Relaxed structures from a DFT study of the reaction Ni(acac)2* → Ni(acac)* + acac* on Al/Ni-terminated NiAl(110) precovered with 21.9 Ni per nm²

They can include metastable forms and reference structures, such as a clean host or a free molecule. Learned potentials proposed many of the starting structures, and made any amorphous part.

A slab (Al56Ni92, net moment 5.9 μB), relaxed in rev-vdW-DF2 with the first 56 atoms held:
148
Lattice="14.112 0 0 -4.704 11.6418 0 0 0 25" pbc="T T F"
Ni 0 0 6
Ni 7.056 0 6
Al 4.704 0.832 6
Al 11.76 0.832 6
Ni 2.352 1.663 6
Ni 9.408 1.663 6
Al 0 2.495 6
Al 7.056 2.495 6
Ni 4.704 3.326 6
Ni 11.76 3.326 6
Al 2.352 4.158 6
Al 9.408 4.158 6
Ni 0 4.989 6
Ni 7.056 4.989 6
Al -2.352 5.821 6
Al 4.704 5.821 6
Ni 2.352 6.652 6
Ni 9.408 6.652 6
Al 0 7.484 6
Al 7.056 7.484 6
Ni -2.352 8.316 6
Ni 4.704 8.316 6
Al 2.352 9.147 6
Al 9.408 9.147 6
Ni 0 9.979 6
Ni 7.056 9.979 6
Al -2.352 10.81 6
Al 4.704 10.81 6
Ni 3.528 0 8.037
Ni 10.584 0 8.037
Al 1.176 0.832 8.037
Al 8.232 0.832 8.037
Ni 5.88 1.663 8.037
Ni 12.936 1.663 8.037
Al 3.528 2.495 8.037
Al 10.584 2.495 8.037
Ni 1.176 3.326 8.037
Ni 8.232 3.326 8.037
Al -1.176 4.158 8.037
Al 5.88 4.158 8.037
Ni 3.528 4.989 8.037
Ni 10.584 4.989 8.037
Al 1.176 5.821 8.037
Al 8.232 5.821 8.037
Ni -1.176 6.652 8.037
Ni 5.88 6.652 8.037
Al 3.528 7.484 8.037
Al 10.584 7.484 8.037
Ni 1.176 8.316 8.037
Ni 8.232 8.316 8.037
Al -1.176 9.147 8.037
Al 5.88 9.147 8.037
Ni -3.528 9.979 8.037
Ni 3.528 9.979 8.037
Al 1.176 10.81 8.037
Al 8.232 10.81 8.037
Al -0.036 2.453 10.044
Al 7.02 2.453 10.044
Ni 4.704 3.327 10.013
Ni 11.76 3.327 10.013
Al 2.386 4.198 10.041
Al 9.443 4.199 10.043
Al -0.015 7.47 10.047
Al 7.041 7.47 10.047
Al -2.337 10.824 10.046
Al 4.719 10.824 10.047
Ni 0.023 0.003 10.126
Ni 7.078 0.002 10.124
Al 4.723 0.822 10.061
Al 11.78 0.822 10.062
Ni 2.324 1.655 10.076
Ni 9.381 1.657 10.076
Ni 0.027 4.996 10.076
Ni 7.083 4.996 10.076
Al 4.686 5.832 10.06
Al 11.741 5.831 10.061
Ni 2.33 6.649 10.127
Ni 9.386 6.649 10.126
Ni -2.326 8.346 10.121
Ni 4.73 8.346 10.122
Al 2.352 9.146 10.064
Al 9.408 9.147 10.064
Ni -0.026 9.948 10.12
Ni 7.03 9.948 10.12
Ni 1.176 3.326 11.846
Ni 8.232 3.326 11.846
Ni 3.543 0.012 11.996
Ni 10.6 0.013 11.996
Al 3.514 2.511 12.001
Al 10.569 2.513 12.002
Al -1.16 4.14 12.001
Al 5.896 4.14 12.002
Ni -1.191 6.641 11.997
Ni 5.865 6.64 11.997
Ni 1.14 8.212 11.984
Ni 8.196 8.211 11.983
Ni -3.491 10.082 11.983
Ni 3.563 10.081 11.983
Ni 5.838 1.633 12.14
Ni 12.895 1.633 12.141
Ni 3.568 5.013 12.128
Ni 10.626 5.017 12.134
Al 3.529 7.552 12.097
Al 10.585 7.555 12.096
Al 1.174 10.738 12.094
Al 8.231 10.738 12.094
Al 1.187 0.926 12.359
Al 8.243 0.924 12.356
Al 1.167 5.728 12.362
Al 8.222 5.727 12.362
Al -1.176 9.147 12.43
Al 5.879 9.147 12.43
Ni 4.704 3.327 13.897
Ni 11.76 3.328 13.898
Ni 0.018 3.262 13.968
Ni 7.074 3.263 13.968
Ni 2.334 3.393 13.966
Ni 9.39 3.395 13.966
Ni 3.499 1.4 14.123
Ni 10.555 1.402 14.125
Ni -1.146 5.256 14.123
Ni 5.908 5.256 14.124
Ni 2.317 7.13 14.074
Ni 9.373 7.128 14.071
Ni -2.337 7.195 14.144
Ni -0.002 7.242 14.061
Ni 4.719 7.197 14.146
Ni 7.053 7.243 14.061
Ni -2.35 11.056 14.061
Ni -0.015 11.105 14.143
Ni 4.706 11.057 14.058
Ni 7.042 11.106 14.142
Ni 2.386 11.174 14.065
Ni 9.442 11.174 14.066
Ni -3.54 9.111 14.172
Ni 3.517 9.113 14.172
Ni 1.187 9.189 14.171
Ni 8.243 9.188 14.171
Ni 5.859 1.414 14.617
Ni 12.915 1.414 14.618
Ni 3.548 5.245 14.6
Ni 10.604 5.244 14.609
Ni 1.229 1.422 14.727
Ni 8.285 1.423 14.721
Ni 1.124 5.234 14.724
Ni 8.179 5.235 14.727
Ni -1.176 9.15 14.767
Ni 5.881 9.152 14.769
